DFT results

At the HSE06 on r²SCAN+rVV10 geometries level, a freestanding (011)-oriented Hf0.5Zr0.5O2 thin film 8 cation layers thick, cut from the ferroelectric orthorhombic Pca2_1 phase (polar axis c, Hf and Zr in alternate planes, with 1 × (O²⁻ added on the positive face and O²⁻ taken off on the negative face) per 37 Å² cell) (remark: not checked against measurements; includes the effect of the field from its faces' net charge; it may have no barrier to the lower form; only metastable) shows an excess energy per surface area (mean of both faces, relative to the crystal) of 1.676 J/m² and an energy relative to the bulk monoclinic (P21/c) phase of 556.7 meV per cation.
At the one-shot HSE06 on r²SCAN+rVV10 orbitals and geometries level, a freestanding (111)-oriented monoclinic ZrO2 (P21/c) thin film with a thickness of 2 cation layers (relaxed in-plane lattice parameters, as-cut surface areas, clean surfaces) (remark: not checked against measurements; the film left that phase as it relaxed, and what it became depends on the search) shows an excess energy per surface area (mean of both faces, relative to the crystal) of 0.811 J/m² and an energy relative to the bulk monoclinic (P21/c) phase of 625.3 meV per cation.